Compound, Symmetry, Case, Method, Remark, Result
Ag₂Au₃(110), P4/m, 9.0 Å film, PET-OMAD-S (machine-learned potential), -, surface energy 1.3 J/m2
AlNiCo₂(100), I4̄m2, 5.4 Å film, MACE-MPA-0 (machine-learned potential), -, surface energy 2.2 J/m2
Ga₄In₂Te₅Se, -, free-standing 2D crystal, PBEsol, doubtful, ionization energy 5.1 eV
PtNbS₄, P3̄m1, "Cl_{S} center (next to 3 Nb), 1 in 16", r2SCAN, doubtful: it includes the strain energy of another functional's geometry, substitution energy -0.8 eV
glaserite-type Ru₂NaRb₃O₈, -, "Va_{Rb}⁰ center (6-fold site), 42-atom cell", r2SCAN+D3(BJ)-ATM, -, net spin moment of the cell 11 μB; largest spin moment on one atom 0.824 μB
Nb₂HfN, P4/nmm, -, r2SCAN+SOC, -, density of states within about 0.2 eV of the Fermi level 0.757 states/eV per atom
rhombohedral Bi2Te3, R-3m, "S substituting for Te (3-fold site), 1 in 21", MS-B86bl, doubtful: it includes the strain energy of another functional's geometry, substitution energy 0.1 eV
Cd₅MgS₄Te₂, Cm, "Cu_{Cd} center (site 3 of 5), 1 in 15", r2SCAN, doubtful, substitution energy 1.4 eV
In₂CoSc₃, P4/mmm, "In_{Co}⁰ center, 24-atom cell, from the pure elements", PBEsol, doubtful, formation energy 0.7 eV
PbSn4Se5, C2/m, "(100) surface, 18.3 Å film", PBEsol, "doubtful: the cells may differ in a second way, such as a distortion that only some of them made, so their differences needn't come from the stated change", ionization energy 4.4 eV
In₂YCsBr₆, R3, "Inᵢ⁰ center, 30-atom cell", r2SCAN, -, net spin moment of the cell 1 μB; largest spin moment on one atom 0.244 μB
Mo4Pd7Pt, C2, -, rMS-RPBEl, -, density of states within about 0.4 eV of the Fermi level 0.636 states/eV per atom
AlAu₅Pd₆, Immm, -, r2SCAN, -, volume 16 Å³/atom
Ag₂GeTe₃, Cm, -, PBEsol, -, lattice constant a 7.661 Å; lattice constant b 13.10 Å; lattice constant c 4.455 Å
VTa₃Hf₂C₆, C2/m, -, HSE12s, -, density of states within about 0.4 eV of the Fermi level 0.237 states/eV per atom
CaNaClBr₂(100), Cmcm, 8.2 Å film, WC, -, computed smallest direct gap 3.568 eV